Formula & Case & Functional & Remark & Total energy difference with respect to the polar Pca2_1 polymorph [meV per formula unit] \\
\hline
La-Ta co-doped m-ZrO2 (P21/c), 3.12 cat% La and 3.12 cat% Ta & zero pressure, one Zr30LaTaO64 SQS & DFT-LDA & not checked against measurements & -31.0 \\
Hf0.5Zr0.5O2 in the monoclinic P21/c phase, Ga substituting on 6.25% of cation sites and F on 3.12% of anion sites & zero pressure, one Hf15Zr15Ga2O62F2 SQS & DFT (PBEsol) & not checked against measurements & -48.1 \\
In-doped tetragonal (P42/nmc) Hf0.5Zr0.5O2 with In on 18.8% of cation sites and compensating vacancies on 4.69% of O sites & zero pressure, one Hf13Zr13In6O61 SQS & DFT-LDA & the same calculation in r2SCAN+rVV10 missed its lab check; the polar phase is strongly distorted; a more distorted form of the stress-free polar phase is lower; the tetragonal cell is distorted, and is tetragonal only on average; nearer to cubic than to tetragonal & -52.8 \\
tetragonal (P42/nmc) phase of ZrO2 with cation-site Sc on 3.12% of cation sites and anion-site F on 1.56% of anion sites & zero pressure, one Zr31ScO63F SQS & DFT (PBEsol) & the same calculation in r2SCAN+rVV10 missed its lab check & 31.2 \\
La-doped tetragonal (P42/nmc) ZrO2 with La on 12.5% of cation sites and compensating vacancies on 3.12% of O sites & zero pressure, one Zr28La4O62 SQS & DFT (r2SCAN) & the same calculation in r2SCAN+rVV10 missed its lab check; the polar phase is strongly distorted & -25.3 \\
centrosymmetric orthorhombic (Pbcn) HfO2 with Ti dopants on 9.38% of the metal sites & zero pressure, one Hf29Ti3O64 SQS & DFT-LDA & not checked against measurements & 91.0 \\
Mg-doped Pbcn HfO2 (6.25 cat.% Mg) with compensating O vacancies on 3.12% of O sites & zero pressure, one Hf30Mg2O62 SQS & DFT (r2SCAN) & not checked against measurements & 55.5 \\
Pb-doped Pbcn Hf0.5Zr0.5O2 (3.12 cat.% Pb) with compensating O vacancies on 1.56% of O sites & zero pressure, one Zr16Hf15PbO63 SQS & r2SCAN+rVV10 & not checked against measurements & 93.7 \\
antipolar Pbca polymorph of ZrO2 containing 6.25% gadolinium in its cation sublattice and 3.12% fluorine in its anion sublattice & zero pressure, one Zr30Gd2O62F2 SQS & r2SCAN+rVV10 & not checked against measurements & -10.8 \\
12.5 cat.% Al-doped monoclinic (P21/c) HfO2 with charge-compensating vacancies on 3.12% of the oxygen sites and the dopants filling consecutive cation planes perpendicular to the c axis of the polar phase & fully relaxed Hf28Al4O62 supercell & DFT-LDA & not checked against measurements & -25.0 \\
12.5 cat.% Al + 6.25 cat.% Ti co-doped tetragonal ZrO2 (P42/nmc) with compensating O vacancies on 3.12% of O sites & zero pressure, one Zr26Al4Ti2O62 SQS & r2SCAN+rVV10 & this method missed its lab check & -49.8 \\
Hf0.5Zr0.5O2 in the tetragonal P42/nmc phase with 3.12% tellurium substitution on the cation sublattice & zero pressure, one Zr16Hf15TeO64 SQS & DFT (r2SCAN) & the same calculation in r2SCAN+rVV10 missed its lab check & 62.7 \\
Y,Nb:HfO2, orthorhombic Pbcn, 12.5% Y + 12.5% Nb on cation sites & zero pressure, one Hf24Y4Nb4O64 SQS & HSE06 on r2SCAN+rVV10 geometries & not checked against measurements & -17.2 \\
tetragonal (P42/nmc) ZrO2 with Ba on 3.12% of the cation sites and compensating vacancies on 1.56% of the O sites & stress-free, one quasi-random Zr31BaO63 cell & DFT (r2SCAN) & the same calculation in r2SCAN+rVV10 missed its lab check & 29.5 \\
6.25 cat.% La + 3.12 cat.% Si co-doped tetragonal Hf0.5Zr0.5O2 (P42/nmc) with compensating O vacancies on 1.56% of O sites & zero pressure, one Zr15Hf14La2SiO63 SQS & r2SCAN+rVV10 & this method missed its lab check & -23.1 \\
Sc-Ta co-doped m-HfO2 (P21/c), 6.25 cat% Sc and 6.25 cat% Ta & zero pressure, one Hf28Sc2Ta2O64 SQS & HSE06 on r2SCAN+rVV10 geometries & not checked against measurements & -69.7 \\
Lu-doped tetragonal (P42/nmc) HfO2 with Lu on 18.8% of cation sites and compensating vacancies on 4.69% of O sites & zero pressure, one Hf26Lu6O61 SQS & DFT (r2SCAN) & the same calculation in r2SCAN+rVV10 missed its lab check; the polar phase is strongly distorted; a more distorted form of the stress-free polar phase is lower; the tetragonal cell is distorted, and is tetragonal only on average; nearer to cubic than to tetragonal & -29.7 \\
tetragonal polymorph of ZrO2 (P42/nmc) with 3.12% of its cation sites taken by Gd and 3.12% by Nb & zero pressure, one Zr30GdNbO64 SQS & HSE06 on r2SCAN+rVV10 geometries & the same calculation in r2SCAN+rVV10 missed its lab check & 23.7 \\
tetragonal polymorph of Hf0.5Zr0.5O2 (P42/nmc) with 3.12% of its cation sites taken by Al and 3.12% by Ta & zero pressure, one Hf15Zr15AlTaO64 SQS & HSE06 on r2SCAN+rVV10 geometries & the same calculation in r2SCAN+rVV10 missed its lab check & 34.2 \\
Dy-doped tetragonal (P42/nmc) Hf0.5Zr0.5O2 with Dy on 18.8% of cation sites and compensating vacancies on 4.69% of O sites & zero pressure, one Hf13Zr13Dy6O61 SQS & HSE06 on r2SCAN+rVV10 geometries & the same calculation in r2SCAN+rVV10 missed its lab check; the polar phase is strongly distorted; a more distorted form of the stress-free polar phase is lower; the tetragonal cell is distorted, and is tetragonal only on average; nearer to cubic than to tetragonal & -69.9 \\
Ca/Ta-codoped ZrO2 in the antipolar Pbca phase, 3.12 cation% Ca and 6.25 cation% Ta & zero pressure, one Zr29Ta2CaO64 SQS & DFT (r2SCAN) & not checked against measurements & -10.3 \\
Pbcn-phase Hf0.5Zr0.5O2 supercell with substitutional doping of 6.25 Nb per 100 cations and 3.12 N per 100 anions & zero pressure, one Hf15Zr15Nb2O62N2 SQS & DFT (PBEsol) & not checked against measurements & 75.9 \\
antipolar orthorhombic (Pbca) Hf0.5Zr0.5O2 with Gd on 12.5% of the cation sites, Ti on 6.25% of the cation sites and compensating vacancies on 3.12% of the O sites & stress-free, one quasi-random Hf13Zr13Gd4Ti2O62 cell & r2SCAN+rVV10 & not checked against measurements; the polar phase is strongly distorted & -3.5 \\
Y-doped m-HfO2 (space group P21/c), 6.25 cat.% Y, with 1.56% compensating and 3.12% uncompensated vacancies on the O sites & zero pressure, one Hf30Y2O61 SQS & DFT (PBEsol) & not checked against measurements; an electronic state is unsure & -38.6 \\
Nd-doped antipolar orthorhombic Pbca Hf0.5Zr0.5O2 with 12.5% Nd on the cation sites and 3.12% charge-compensating O vacancies on the O sites & zero pressure, one Hf14Zr14Nd4O62 SQS & HSE06 on r2SCAN+rVV10 geometries & not checked against measurements & 2.0 \\
P42/nmc HfO2 containing 6.25% uncompensated V_O per O site & fully relaxed Hf32O60 supercell & HSE06 on r2SCAN+rVV10 geometries & the same calculation in r2SCAN+rVV10 missed its lab check; the tetragonal cell is distorted, and is tetragonal only on average & 56.0 \\
baddeleyite-type (P21/c) HfO2 with 1.56% of O sites left empty and no charge compensation of the vacancies & fully relaxed Hf32O63 supercell & r2SCAN+rVV10 & not checked against measurements & -38.6 \\
O-deficient, B-doped monoclinic Hf0.5Zr0.5O2 (P21/c), 12.5% of cation sites holding B and 3.12% of O sites empty for charge neutrality & zero pressure, one Hf14Zr14B4O62 SQS & DFT (r2SCAN) & not checked against measurements & -67.8 \\
antipolar orthorhombic (Pbca) ZrO2 with Te on 6.25% of the cation sites & stress-free, one quasi-random Zr30Te2O64 cell & r2SCAN+rVV10 & not checked against measurements & -2.0 \\
antipolar orthorhombic (Pbca) ZrO2 with Fe on 6.25% of the cation sites and compensating vacancies on 1.56% of the O sites & stress-free, one quasi-random Zr30Fe2O63 cell & r2SCAN+rVV10 & not checked against measurements & -5.4 \\
antipolar orthorhombic (Pbca) ZrO2 with Gd on 12.5% of the cation sites and Nb on 12.5% of the cation sites & stress-free, one quasi-random Zr24Gd4Nb4O64 cell & HSE06 on r2SCAN+rVV10 geometries & not checked against measurements & 0.2 \\
non-polar orthorhombic (Pbcn) HfO2 with La on 6.25% of the cation sites and Nb on 6.25% of the cation sites & stress-free, one quasi-random Hf28La2Nb2O64 cell & r2SCAN+rVV10 & not checked against measurements & 49.3 \\